First-principles data

ZrSn2N4 (space group P21/m, No. 11), P = 5 GPa / GLLB-SC / computed band gap 2.6 eV
Nb6Zn7 (space group R-3m, No. 166), ε_biax = -1.5% in the (0001) plane / SevenNet-0 (machine-learned potential) / cell volume per atom 16 Å³/atom
beta-CuGaO2 / SevenNet-0+D3(BJ) (machine-learned potential) / Voigt–Reuss–Hill shear modulus 25.33 GPa / Hill Young's modulus EH 70.12 GPa / Poisson's ratio νH in the Hill approximation 0.384 / isotropic aggregate VP 4.830 km s⁻¹ / vt (polycrystal) 2.095 km s⁻¹ / elastic-constant Debye temperature TD 308.7 K
Sr2ZrTiO6 (space group P4/mmm) / r²SCAN / computed direct gap Eg,dir 2.925 eV
LuRu3B2 (space group P6/mmm), +3% biaxial strain in the (0001) plane, other dimensions held / WC / average DOS within approximately ±0.2 eV of the Fermi level 0.686 states/eV per atom
Ti3Co3SiGe2 (space group P-62c, No. 190) / r²SCAN+rVV10 (remark: doubtful: it includes the strain energy of another functional's geometry) / heat of formation -0.6 eV/atom
Cd2AsBr (space group P3m1, No. 156) / GGA-PBE / Voigt–Reuss–Hill shear modulus 6.10 GPa / Hill Young's modulus EH 16.52 GPa / elastic stiffness coefficient c11 47.75 GPa / elastic stiffness coefficient c12 33.58 GPa / elastic stiffness coefficient c13 6.55 GPa / elastic stiffness coefficient c33 17.47 GPa
Co2P (space group Fm-3m), on the lattice of Ir2P / optB86b-vdW / net spin moment 0.0 Bohr magnetons per atom
MoNbCo6 (space group P4/mmm, No. 123) / SevenNet-l3i5 (machine-learned potential) / cell volume per atom 12 Å³/atom
CuSnF6 (space group P-1, No. 2) / r²SCAN / maximum local spin moment 0.805 μ_B
Bi2Br3I3, freestanding sheet, in-plane uniaxial ε = +2.4%, ⊥ shortest lattice translation / HSE06@PBE (remark: doubtful) / ionization potential 7.3 eV
CrNbAs2Cl2 (space group P2/m) / r²SCAN (remark: doubtful: it includes the strain energy of another functional's geometry) / heat of formation -0.6 eV/atom
RuIr4Co3 (space group P2, No. 3), strained +6.75% in shear between [001] and [010] / GGA-PBE / net spin moment 0.6 Bohr magnetons per atom
HfNbCr2Al2C2 (space group P3m1, No. 156) / SevenNet-l3i5 (machine-learned potential) / B0 167 GPa
TiNiGe (space group Pnma, No. 62), P = 6 GPa / GGA-PBE / cell volume per atom 14 Å³/atom
SnSiO4 (space group P63mc, No. 186) / r²SCAN+rVV10 / electron effective mass m* 0.51 m_e